{"formula": "Ti3TaC2N2", "sg": "R-3m", "case": "+0.75% biaxial strain in the (10-10) plane", "xc": "SG4", "D(E) averaged from about 0.2 eV below to about 0.2 eV above EF [states/eV per atom]": 0.351}
{"formula": "Ag5Cu3", "sg": "I4mm", "xc": "r2SCAN+D3(BJ)-ATM", "D(E) averaged from about 0.2 eV below to about 0.2 eV above EF [states/eV per atom]": 0.246}